Computed values

Calculations on CaMg2Bi2 (space group P-3m1) with PBE+D3(BJ) yield a calculated smallest direct gap of 0.596 eV.

Calculations on Ga5AlAs5Sb (space group P3m1) with DFT (PBEsol) yield a Hill shear modulus of 36.39 GPa, an E_VRH of 92.06 GPa, a C11 of 116.2 GPa, a C12 of 46.93 GPa, a C13 of 29.96 GPa and a C33 of 141.9 GPa.